formula, case, functional, remark, result
bare wurtzite ZnO(10-10), "surface Zn atom (bonded to 3 O, and to Cl of the adsorbate; level with the adsorbate-free surface's top heavy atom; Zn-O 1.89 to 2.00 Å, Zn-adsorbate Cl 2.46 Å) beside reacted HCl (split into Cl (on Zn) and H (on O)), coverage 0.75 per nm²", PBEsol ΔSCF on r²SCAN+rVV10 geometries, "its lab check passed, but had no case like this; other products may be lower", Zn 2p3/2 BE shift from the substrate signal 0.34 eV
"Si0.5Ge0.5(100) with OH and H coadsorbed at the Si and Ge sites, respectively, of every dimer, on alternate sides of the row", "Zn atom (in C2H5Zn; bonded to C, and to O of the surface) of the adsorbed product of the step O-H* + ZnEt2 → O-ZnEt* + C2H6, at a coverage of 0.82/nm²", HSE06 ΔSCF on r²SCAN+rVV10 geometries, not checked against measurements; one random arrangement of the alloy; the product may have lower forms, Zn 2p3/2 binding energy shift with respect to the Zn atom bonded to 2 C in ZnEt2 vapour -0.81 eV
NH2/NH-terminated β-Si3N4(10-10) with 4.5 NH2 nm⁻² and 4.5 NH nm⁻², "Zn atom (bonded to 2 C, and to N of the surface) of intact adsorbed ZnEt2, at a coverage of 0.76/nm²", PBEsol ΔSCF on r²SCAN+rVV10 geometries, not checked against measurements, Zn 2p3/2 binding energy shift with respect to the Zn atom bonded to 2 C in ZnEt2 vapour -2.78 eV